Computed values

- Na<sub>2</sub>HgSiS<sub>4</sub> (space group I-42m, #121), [110] axis strained uniaxially by -3%: PBEsol lowest zone-center optical phonon frequency (negative if imaginary) 39.80 cm-1
- Ti<sub>2</sub>Bi<sub>5</sub>O<sub>12</sub> (space group C2/m, #12): r2SCAN lowest zone-center optical phonon frequency (negative if imaginary) -67.22 cm-1
- Au<sub>3</sub>Ag (space group Pmm2, #25): PET-OMat-S (machine-learned potential) lowest zone-center optical phonon frequency (negative if imaginary) 33.56 cm-1
- Sc3ZnAl2 (space group P4/mmm), -1.5% biaxial strain in the (110) plane: r2SCAN lowest zone-center optical phonon frequency (negative if imaginary) 122.3 cm-1
- InAl<sub>3</sub>P<sub>2</sub>Sb<sub>2</sub> (space group Cm, #8), +1.5% shear deformation between [010] and [001]: SevenNet-0 (machine-learned potential) lowest zone-center optical phonon frequency (negative if imaginary) 50.38 cm-1
- Pt<sub>3</sub>Ni<sub>2</sub>Au (space group P4/mmm, #123), P = 5 GPa: PBEsol lowest zone-center optical phonon frequency (negative if imaginary) 63.59 cm-1
- NbTaWMo (space group Pmmm, #47): PBEsol lowest zone-center optical phonon frequency (negative if imaginary) 152.1 cm-1, EPC constant λ 0.258, mean free path l<sub>e</sub> of conduction electrons at room temperature 16.86 nm
- Y<sub>2</sub>BiO<sub>2</sub> (space group I4/mmm, #139), under biaxial strain of +1.2% in the (100) plane: HSE06 lowest zone-center optical phonon frequency (negative if imaginary) 54.39 cm-1
- MgCuO2 (space group Cmme), -3% uniaxial strain along [010]: HSE06 lowest zone-center optical phonon frequency (negative if imaginary) 144.3 cm-1
- CaGeTe2 (space group R-3m), at 1 GPa: PBEsol lowest zone-center optical phonon frequency (negative if imaginary) 83.21 cm-1, ⟨ε<sub>∞</sub>⟩ 13.89, n<sub>avg</sub> (long-wavelength limit, mean over directions) 3.727
- L10 TaIr, [100] axis strained uniaxially by +1.5%: LDA lowest zone-center optical phonon frequency (negative if imaginary) 127.0 cm-1
- L12 Pt<sub>3</sub>Mg: PBEsol lowest zone-center optical phonon frequency (negative if imaginary) 121.5 cm-1